DFT results

Crystal, Case, Method, "qB(reacting Ru, TS) from Bader charge analysis [e]", "qB(reacting Hf, TS) from Bader charge analysis [e]", "qB(reacting N, TS) from Bader charge analysis [e]"
clean Ru(0001), "reaction HfCp(NMe2)3 → Hf(C5H5)(NMe2)2* + NMe2* (HfCp(NMe2)3 = (cyclopentadienyl)tris(dimethylamido)hafnium) at a full inhibitor layer of 1,3-dimethylimidazol-2-ylidene (bound by IMe → C5H7N2* + ½ H2; 3.8 per nm²), less one molecule per cell,, lateral cell area: 1.57 nm²", r2SCAN+rVV10, 0.13, 2.20, -1.10